[As(HO₂)₃(OH)₃]− in water (octahedral, singlet, ligand bound by 3 O, protonated at O ×3; ligand, in any protonation state: peroxide) was studied in ωB97M-V/SMD//B3LYP-D4 with no outer waters, where its partial charge on As from IAO population analysis equals 2.05 e, its mean q_IAO per HO₂ ligand equals -0.52 e, its mean IAO charge of the hydroxo ligands equals -0.49 e and its most positive IAO partial charge among the hydrogen atoms equals 0.423 e.